greenockite (CdS), -0.5% uniaxial strain along [1-100] by HSE06 → mean transverse strain 0.176 %
Pd2BiTe (P-6m2), -2.4% uniaxial strain along [1-100] by r2SCAN → mean transverse strain 0.974 %
Mn2FeCoC4 (I-4), -2.4% uniaxial strain along [001] by PBEsol → mean transverse strain 0.961 %
V2GaS4 (I41/amd), +2% uniaxial strain along [110] by PBEsol → mean transverse strain -0.730 %
rutile VO2 (P42/mnm), -0.75% uniaxial strain along [110] by r2SCAN → mean transverse strain 0.105 %
Pb3MgSe4 (R-3m), +1.5% uniaxial strain along [1-100] by r2SCAN → mean transverse strain -0.464 %
beta-acetonitrile (C2H3N) (Cmc21), +1.5% uniaxial strain along [010] by HSE06+D3 → mean transverse strain -0.368 %
EuAgTeF (P4/nmm), -3% uniaxial strain along [110] by PBEsol → mean transverse strain 1.169 %
Y2Cu2In (P4/mbm), +1.6% uniaxial strain along [110] by r2SCAN → mean transverse strain -0.525 %
In3GaSe4 (P3m1), -0.8% uniaxial strain along [11-20] by r2SCAN+D3(BJ) → mean transverse strain 0.217 %
Hf2RuAl3 (P63/mmc), +2.4% uniaxial strain along [11-20] by r2SCAN → mean transverse strain -0.588 %
MoRh3Al2 (P4/mmm), +1.5% uniaxial strain along [001] by r2SCAN → mean transverse strain -0.470 %
Zr4CrN5 (R-3m), +3.6% uniaxial strain along [0001] by PBEsol → mean transverse strain -0.926 %
ScGaAl2O6 (P-3m1), +3% uniaxial strain along [0001] by r2SCAN → mean transverse strain -0.670 %
SrFeCr2O8 (P-3m1), +1% uniaxial strain along [11-20] by r2SCAN → mean transverse strain -0.383 %
Ba2CuNi3P8 (P-4m2), -2.4% uniaxial strain along [110] by r2SCAN → mean transverse strain 0.794 %
Ga4AlN2As3 (R3m), +1% uniaxial strain along [1-100] by r2SCAN → mean transverse strain -0.307 %
Au2In4Sn (I4mm), -2.4% uniaxial strain along [001] by r2SCAN → mean transverse strain 1.124 %
Mo2Co (I4/mcm), -2.25% uniaxial strain along [110] by r2SCAN → mean transverse strain 0.785 %
Ti4Mn3Pd (P4/mmm), +1.6% uniaxial strain along [110] by r2SCAN (remark: doubtful) → mean transverse strain -0.352 %
infinite-layer SrCuO2, +0.75% uniaxial strain along [001] by r2SCAN → mean transverse strain -0.089 %
Nb3TeI7 (P3m1), -1.6% uniaxial strain along [11-20] by r2SCAN+D3(BJ) → mean transverse strain 0.343 %
Hf3Ta2WN6 (P3m1), +3% uniaxial strain along [11-20] by r2SCAN → mean transverse strain -0.725 %
AgCu (R-3m), +1.5% uniaxial strain along [0001] by r2SCAN → mean transverse strain -0.402 %
Pd12AuSn3 (P4/mmm), +1% uniaxial strain along [001] by r2SCAN → mean transverse strain -0.415 %
h-W2N3, +1.2% uniaxial strain along [0001] by r2SCAN+D3(BJ) → mean transverse strain -0.027 %
Sc8Fe3RuPd4 (I4/mmm), +0.5% uniaxial strain along [001] by r2SCAN → mean transverse strain -0.126 %
μ-Nb7Co6, +0.5% uniaxial strain along [11-20] by r2SCAN → mean transverse strain -0.130 %
Bi8Te3 (R-3m), -2% uniaxial strain along [0001] by r2SCAN+D3(BJ) → mean transverse strain 0.514 %
GdCuSTe (R-3m), +1% uniaxial strain along [0001] by PBEsol → mean transverse strain -0.333 %
Mg2Ni3Si (R-3m), -2% uniaxial strain along [0001] by r2SCAN → mean transverse strain 0.538 %
MnFe6Co (P4/mmm), -1.5% uniaxial strain along [001] by PBEsol → mean transverse strain 0.536 %